When the reaction O-SiH3* + H2O + H2O → O-SiH2(OH)* + H2 + H2O (co-reactant's ligand exchange; following O-H* + SiH3(NiPr2) → O-SiH3* + HNiPr2; the grafted Si is bonded to one O of the surface) on α-cristobalite SiO2(101) with 4.9 single silanols per nm² (1.63 nm² cell) is calculated with RPBE//r2SCAN+rVV10 (remark: not checked against measurements), the co-adsorption energy of both molecules before reaction (negative if bound) is -0.65 eV, the reaction energy (from the separated reactants to the separated products) is -0.81 eV, the reaction energy (from the separated reactants to the separated products, at the best site found) is -1.04 eV, the reaction energy (from the separated reactants to the adsorbed products, before desorption) is -1.12 eV and the desorption energy of both gaseous products is 0.31 eV.